| Formula | Space group | System | experimental value | Theory | Remark | Theoretical E_gap [eV] |
|---|---|---|---|---|---|---|
| Al3PSb2 | I-4m2 | -4.5% biaxial strain in the (001) plane | - | B3PW91 | - | 1.61 |
| wurtzite BP | No. 186 | -1% biaxial strain in the (0001) plane | unstrained BP (zinc blende, F-43m): band gap 2.0 eV | GFN1-xTB (tight binding) | - | 2.51 |
| tetragonal HfNi₄ | No. 87 | on the lattice of TaNi4 | - | HISS | - | 0.00 |
| orthorhombic La₃P₂S | No. 71 | - | - | DFT-HSE06 | - | 0.00 |
| trigonal ordered Ga₀.₅In₀.₅As₀.₅Sb₀.₅ | No. 156 | - | - | PBE0+SOC | doubtful: the k-mesh, or the interpolation on it, may be too coarse | 0.73 |
| cubic MgPtPdAl | No. 216 | - | - | HSEsol | - | 0.00 |
| cubic HfZr₃C | No. 221 | on the lattice of HfZr3O | - | DFT-HSE06 | - | 0.00 |
| monoclinic ordered CuIn₀.₅Ga₀.₅SeTe | No. 5 | -1.5% biaxial strain in the (001) plane | - | DFT-HSE06 | - | 0.99 |
| Hf2Mo | Cmcm | +2% uniaxial strain along [010] | - | HSE12 | - | 0.00 |
| trigonal SrTiP₂O₈ | No. 147 | - | SrTiP2O8 (phase not stated): optical gap 3.6 eV (UV absorption edge, UV-Vis absorption) | DFT-PBEsol | - | 2.76 |
| Zn3SeTe2 | P63mc | - | - | DFT-PBEsol | - | 0.56 |
| InGaPSb | Pmm2 | - | - | DFT-HSE06 | - | 0.34 |
| SnSTe | P63mc | +1% uniaxial strain along [1-100] | - | HSE06+D3(BJ) | - | 0.00 |
| tetragonal ordered PbS₀.₂₅Se₀.₇₅ | No. 123 | - | - | DFT-HSE06 | - | 0.76 |
| zinc-blende GaSb | No. 216 | +2.4% biaxial strain in the (111) plane, other dimensions held | unstrained GaSb (ZnS type, F-43m): band gap 0.7 eV (298 K) | DFT-HSE06 | - | 0.35 |
| monoclinic AgCuGa₂Te₃S | No. 8 | - | - | DFT-HSE06 | - | 0.61 |